Simulation summary

| Compound | Space group | Case | observed | Functional | Result |
|---|---|---|---|---|---|
| TlSn2SbO8 | Immm | - | - | r²SCAN+rVV10 | computed min. direct gap 0.96 eV |
| BiCuSe2 | R-3m | - | - | DFT-HSE06 | computed min. direct gap 1.01 eV |
| CaCu2S2 | I41/amd | - | - | DFT-HSE06 | computed min. direct gap 2.80 eV; D_calc 3.82 g/cm3; formation energy with respect to competing phases 40 meV atom⁻¹ |
| TlYTe2 | R-3m | - | density = 6.49 g/cm³ (α-NaFeO2 type, X-ray density) | DFT-HSE06 | computed min. direct gap 2.03 eV; D_calc 6.52 g/cm3; formation energy with respect to competing phases -62 meV atom⁻¹ |
| RbScS2 | R-3m | - | - | DFT-HSE06 | computed min. direct gap 3.67 eV; D_calc 3.32 g/cm3; formation energy with respect to competing phases -36 meV atom⁻¹ |
| NaAlMo2O8 | P-3m1 | - | NaAlMo2O8 (monoclinic, C2/c): optical gap = 4.5 eV (ceramic, diffuse reflectance) | DFT-r2SCAN | computed min. direct gap 4.35 eV |
| CuIrS3 | Cmc21 | - | - | r²SCANh | computed min. direct gap 1.63 eV; D_calc 7.27 g/cm3 |
| Zr2I3Br | P21/m | - | - | DFT-HSE06 | computed min. direct gap 0.83 eV |
| Cu2Mg3S4 | P-43m | - | - | DFT-HSE06 | computed min. direct gap 2.43 eV |
| BaAl2SiO6 | P1 | - | - | DFT-HSE06 | computed min. direct gap 6.85 eV |
| MgPtO3 | R-3 | - | - | DFT-HSE06 | computed min. direct gap 3.97 eV |
| ReGa2Ge | P42/mnm | - | - | DFT-PBE | computed min. direct gap 0.29 eV |
| Cu2B6S3 | F4132 | no spin | - | r²SCANh | computed min. direct gap 1.93 eV; D_calc 3.54 g/cm3 |
| ThAs2O7 | P63/mmc | - | - | DFT-PBE | computed min. direct gap 3.95 eV |
| AlSbO4 | P-421m | - | - | DFT-HSE06 | computed min. direct gap 3.66 eV |
| YbZrF6 | Fm-3m | - | - | PBE0 | computed min. direct gap 3.26 eV; D_calc 3.84 g/cm3; formation energy with respect to competing phases -51 meV atom⁻¹ |
| BaPoTeO6 | P-6c2 | - | - | DFT-HSE06 | computed min. direct gap 4.40 eV |
| LiGaGeS4 | I-4 | - | - | HSEsol | computed min. direct gap 4.07 eV; D_calc 3.09 g/cm3; formation energy with respect to competing phases 5 meV atom⁻¹ |
| KBi2CdO6 | P-1 | - | - | DFT-HSE06 | computed min. direct gap 1.98 eV |
| Na4OsO5 | I4/m | - | - | DFT-r2SCAN | computed min. direct gap 0.79 eV |
| Rb2Ga2SeS3 | Cm | - | - | DFT-HSE06 | computed min. direct gap 3.94 eV |
| TiOsS2I2 | Imm2 | - | - | DFT-HSE06 | computed min. direct gap 1.31 eV |
| SrBi2O6 | P63/mcm | - | - | DFT-r2SCAN | computed min. direct gap 1.97 eV |
| Ba2LuPaO6 | I4/m | - | - | DFT-HSE06 | computed min. direct gap 5.38 eV |